| compound | system | functional | remark | desorption energy [eV] |
|---|---|---|---|---|
| (2×2) N-adatom reconstruction of GaN(0001) (otherwise H-covered) | reaction CH3* → CH3(g) (desorption of a radical) at a surface N adatom, neighbouring Ga capped by H, 1.05 nm² simulation cell | ωB97M-V//r²SCAN+rVV10 | not checked against measurements | 4.18 |
| otherwise bare β2(2×4)-reconstructed GaAs(001) surface | reaction H* → H(g) (desorption of a radical) at a surface As atom, a neighbouring As bears nothing, the dimer is a top one, 2.55 nm² cell | r²SCAN+rVV10 | not checked against measurements | 1.80 |
| H-covered InP(001)-2×2 | reaction H* → H(g) (desorption of a radical) at a surface P atom, one H on each dimer, 1.39 nm² cell | r²SCAN+rVV10 | not checked against measurements | 3.32 |